Simulation summary

Within DFT-PBE, Ga2AlAs3 (space group P3m1) is found to have a K0 of 63 GPa.

Hg3SeTe2 (space group Imm2, orthorhombic) was studied in Stillinger-Weber (force field), where its K0 equals 45 GPa.

Within DFT-PBEsol, ScIn2GaO6 (space group R3, rhombohedral) is found to have a K0 of 180 GPa.

SnGe2SiO8 (space group Cmm2, orthorhombic) was studied in PET-OMat-S (machine-learned potential), where its K0 equals 205 GPa.